First-principles data

transition-state theory on r²SCAN+rVV10 run on methylated amorphous SiO₂ with 2.8 × 10¹⁴ Si-CH₃/cm² and 1.4 × 10¹⁴ OH/cm² (SiOCH model), reaction O-H* + Ru(acac)2(CO)2 → O-Ru(acac)(CO)2* + Hacac (Ru(acac)2(CO)2 = bis(acetylacetonato)dicarbonylruthenium) at a full inhibitor layer of bis(dimethylamino)dimethylsilane (bound by SiMe2(NMe2)2 + H* → SiC4H12N* + C2H7N; 0.7 per nm²), supercell area 1.45 nm², p_gas = 10 Pa (remark: not checked against measurements; from a constrained structure, not a true saddle; one patch of a glass that a learned potential made; the slab may have a lower form; with estimated vibrations) finished: Arrhenius activation energy of the surface reaction starting from the adsorbed state at 250 °C = 1.35 eV, log10 of the pre-exponential factor for the reaction from the adsorbed state in s⁻¹ at 250 °C = 11.7, log10 of the surface reaction rate constant relative to the adsorbed state, k in s⁻¹, T = 250 °C = -1.4, log10 of the back-reaction rate constant in s⁻¹ at 250 °C = 10.4, log10 of the reaction probability at 250 °C = -15.8
transition-state theory on optB88-vdW//r²SCAN+rVV10 run on amorphous Si₃N₄, surface groups: 4.3 NH₂/nm² + 4.3 NH/nm², reaction N-H* + MoCl5 → N-MoCl4* + HCl at a full inhibitor layer of benzenethiol (bound by PhSH + NH2* → C6H5S* + NH3; 3.4 per nm²), less one molecule per cell,, supercell area 1.16 nm², p_gas = 10 Pa (remark: not checked against measurements; from a constrained structure, not a true saddle; its edge-sharing tetrahedra may be unusually reactive; one patch of a glass that a learned potential made; the slab has a lower form; with estimated vibrations) finished: Arrhenius activation energy of the surface reaction starting from the adsorbed state at 400 °C = 0.53 eV, log10 of the surface reaction rate constant relative to the adsorbed state, k in s⁻¹, T = 400 °C = 9.2, log10 of the reaction probability at 400 °C = -0.2